Crystal & Space group & Case & Functional & Remark & Result \\
\hline
Mg2C3 & C2/m & +3% biaxial strain in the (100) plane, other dimensions held & PET-MAD-S 1.6 (machine-learned potential) & without LO-TO splitting & ω$_{max}$(Γ) 1698 cm⁻¹ \\
Rb$_6$Te$_2$SeS & P3 & - & GGA-PBEsol & - & theoretical lowest direct band-gap energy E$_{dir}$ 1.708 eV \\